Simulation summary

When a film of Nb3Au(110) on BaZrO3(110) is calculated with r2SCAN+rVV10, the shortest interfacial contact distance is 2.10 Å and the interfacial dipole energy is 1.47 eV.
When the Ba0.5Sr0.5TiO3/KTaO3 heterojunction, pseudomorphic on K0.5Ag0.5TaO3(001) is calculated with a dielectric-dependent hybrid + spin-orbit coupling (remark: this method failed a lab check: barrier for electrons), the conduction-band offset (second layer minus the first layer) is 0.0947 eV.
When WSeTe on MoTe2 is calculated with HSE06 with r2SCAN's spin-orbit shift, the calculated bandgap of the bottom layer is 1.37 eV and the calculated bandgap of the top layer is 1.49 eV.
We ran r2SCAN+rVV10 on a film of TaB(001) on NbB(001), coincidence cell 3 and found that its work of separation is 7.59 J m-2, its shortest interfacial contact distance is 1.89 Å and its work function difference (film minus the substrate) is 0.235 eV.